Computed values

Compound	Space group	Case	Functional	Calculated band gap E_g [eV]
Ga2 Li1 Pt1	Fm-3m	-	LDA	0.00
Cu2 S3 Sn1	Cc	external pressure of 3 GPa	HSE06	0.85